* (0001) ilmenite-type zinc metatitanate surface: r2SCAN+rVV10 ionisation energy 6.6 eV
* F-43m AlSb(100) on I-43m Ca4Al6O13(100): r2SCAN+rVV10 separation work 1.09 J m-2, minimum interfacial distance 1.74 Å, interface dipole potential step ΔV 2.23 eV
* tetragonal AgLaOS (001)/rhombohedral copper gallium oxide (01-12) interface: r2SCAN+rVV10 with HSE06 band edges hole barrier from AgLaOS into CuGaO2 0.788 eV, electron barrier from CuGaO2 into AgLaOS 0.741 eV
* orthorhombic Ru2Si (001)/tungsten (100) (Im-3m), fit 3: r2SCAN+rVV10 separation work 5.44 J m-2, minimum interfacial distance 2.37 Å, contact potential 0.388 eV
* Fm-3m CdF2(111) on I-42d AgGaS2(110): r2SCAN+rVV10 with HSE06 band edges hole barrier from CdF2 into AgGaS2 -3.60 eV, electron barrier from AgGaS2 into CdF2 -0.645 eV
* trigonal Ti3O (10-10)/cubic barium telluride (100): r2SCAN+rVV10 (remark: this method failed a lab check: work of separation) separation work 1.17 J m-2
* P63/mmc MoSe2(0001) on P4/nmm TmOI(001): r2SCAN+rVV10 separation work 0.269 J m-2, minimum interfacial distance 3.93 Å, interface dipole potential step ΔV 0.0962 eV
* Fm-3m HfN(100) on Fd-3m Gd2Ti2O7(100): r2SCAN+rVV10 (remark: this method failed a lab check: work of separation) separation work 1.59 J m-2